Computed values

- In3GaAsSb3 [Pm]: GGA-PBEsol mean atomic volume 31.5 Å3/atom